Calculated properties

Formula	Space group	Case	Method	V/N [A^3/atom]
magnesium copper oxide Mg3CuO4	Cm	-	DFT (PBEsol)	10.9
Ni-Al compound Ni5Al3	Cmmm	-3% (001) biaxial strain	DFT (PBEsol)	10.9